First-principles data

Formula, Symmetry, Case, Method, Remark, E_f [eV per atom]
V2Ni8AlGa, P-1, -, r²SCAN+rVV10, -, -0.3
K4InCl5, I4/m, -, SCAN+rVV10, doubtful: it includes the strain energy of another functional's geometry, -2.0
SnSc2MgSi, Pmc21, -, LAK, -, -0.5
V2Ti3HfSi4Ge2, Pmm2, -, optB86b-vdW, doubtful: it includes the strain energy of another functional's geometry, -0.4
Cu2MoTi3, P4/mmm, -, DFT-LDA, doubtful: it includes the strain energy of another functional's geometry, -0.1
ScSb5Se3Te6, Cm, "sheet, 1 layer", rVV10, -, -0.3
Hg6CdSeTe2S4, Cm, -, PET-OMat-S+D3(BJ) (machine-learned potential), -, -0.2
SnGe, P21, -, HSE06 hybrid DFT, -, 0.2
GaPdLa, P-6m2, -, r²SCAN+SOC, doubtful: it includes the strain energy of another functional's geometry, -0.9
CdZn2MgO4, Pmmm, -, MS-B86bl, -, -1.4
CuSbSF2, Cmcm, -, WC, doubtful: it includes the strain energy of another functional's geometry, -1.2
ZnNiPd2Sc4, R-3m, -, r2SCAN meta-GGA, -, -0.7